## Y$_{3}$GeC (Cmcm)
r²SCAN results
volume: 22.3 Å³/atom

## ScPdNi4 (F-43m)
PET-OMat-S (machine-learned potential) results
bulk modulus: 159 GPa

## RuCo$_{2}$Cu (P4/mmm)
GGA-PBEsol results
density of states within about 0.4 eV of the Fermi level: 1.216 states/eV per atom
spin polarisation near the Fermi level: -29.83 %
largest spin moment on one atom: 1.691 μB

## Ba2Au3Cu (Fmmm), neutral H interstitial, 36-atom cell
HSE results
density of states within about 0.4 eV of the Fermi level: 0.299 states/eV per atom

## YScO$_{2}$ (R$\bar{3}$m), neutral O interstitial, pure-element reservoirs, 28-atom supercell
LDA results
remark: doubtful: it includes the strain energy of another functional's geometry
formation energy: -6.29 eV

## ordered Zr$_{2.5}$Ti$_{2.5}$Ge$_{3}$ (Amm2), Ge-site As (site 1 of 4), substitution level 1/12
HSE results
density of states within about 0.4 eV of the Fermi level: 0.419 states/eV per atom

## TaWSSe3 (P-6m2), neutral Se vacancy (site 3 of 3), 36-atom cell
r2SCAN+rVV10 results
mean outward shift of the defect site's first shell of neighbours: -0.064 Å
largest shift of a host atom: 0.069 Å

## TiTaRu6 (P4/mmm), neutral Ta vacancy, 32-atom cell, from the pure elements
N12 results
remark: doubtful: it includes the strain energy of another functional's geometry
formation energy: 4.06 eV

## CsRbBr2F2 (Cmcm)
PET-MAD-S 1.6 (machine-learned potential) results
shear modulus (Hill average): 8.32 GPa
Young's modulus (Hill average): 22.08 GPa
highest zone-centre vibration of the computed cell: 292.0 cm⁻¹
energy of mixing from RbBrF and CsBrF in the I4/mmm structure: 8.742 meV/atom
Poisson's ratio (Hill average): 0.326
longitudinal speed of sound in a polycrystal: 2.853 km/s

## BaSrPdAl (R3m), (11$\bar{2}$0)-oriented surface, 11.0 Å thick film
v2-sregTM results
calculated band gap: 0.00 eV

## SrMn$_{2}$F$_{6}$ (P$\bar{3}$1m), neutral Li interstitial defect, 27-atom host supercell
r²SCAN results
largest shift of a host atom: 0.211 Å

## ZnNi$_{2}$Se$_{4}$ (I4$_{1}$/amd), neutral antisite Zn on the Ni sublattice, 28-atom host supercell
r²SCAN results
density of states within about 0.4 eV of the Fermi level: 0.555 states/eV per atom

## Mn$_{8}$Co$_{4}$SiGe$_{3}$ (P$\bar{4}$3m)
PET-OMat-S (machine-learned potential) results
bulk modulus: 207 GPa

## NiCu (C2/m), (001)-oriented surface, 12.7 Å thick film
r²SCAN results
remark: doubtful
work function: 4.53 eV

## NaNi$_{2}$In$_{2}$ (P$\bar{1}$)
AM05 results
density of states within about 0.4 eV of the Fermi level: 0.617 states/eV per atom

## K$_{9}$Ba$_{9}$Sb$_{8}$Te (P1), middle one of the dopant pairs
r²SCAN results
interaction energy of the pair (negative for attraction): 0.118 eV

## BaSr2Al2SnO9 (P-3m1)
LAK results
calculated band gap: 0.00 eV

## ZrPtGa (P$\bar{6}$2m)
PET-MAD-S 1.6 (machine-learned potential) results
formation energy: -1.08 eV/atom

## VMo (P4/nmm), (001) surface, 12.2 Å film
GGA-PBEsol results
remark: doubtful: the cells may differ in a second way, such as a distortion that only some of them made, so their differences needn't come from the stated change
density of states within about 0.2 eV of the Fermi level: 1.284 states/eV per atom

## Hg$_{3}$Zn$_{3}$S$_{4}$Se$_{2}$ (Pmm2), Zn-site Cu (site 3 of 3), substitution level 1/6
GGA-PBEsol results
substitution energy: 1.43 eV

## WMoSeTe$_{3}$, 2D slab
rMS-RPBEl results
remark: doubtful
ionization potential: 4.95 eV

## SrCaMgP2 (Cmc21)
r²SCAN results
calculated smallest direct gap: 1.744 eV

## Ag$_{2}$NiO$_{2}$ (R$\bar{3}$m), O-site N, x_N = 7.14%
r²SCAN results
density of states within about 0.4 eV of the Fermi level: 0.326 states/eV per atom
largest spin moment on one atom: 0.914 μB

## MnPdNiGa (I$\bar{4}$m2), (100)-oriented surface, 9.5 Å thick film
r2SCAN+rVV10 results
density of states within about 0.2 eV of the Fermi level: 0.534 states/eV per atom
spin polarisation near the Fermi level: -15.89 %
largest spin moment on one atom: 4.358 μB